Q: What does r2SCAN give for As for Si in the film (site 10, with 4 Ti and 4 Si as neighbours) at a contact of amorphous Ti0.50Si0.50 on Si, sample 6?
A: The excess volume introduced by the dopant is 1.98 Å³, the energy left over after taking out the dopant atom is 0.0016 eV and the residual volume change after dopant removal (absolute value) is 0.24 Å³.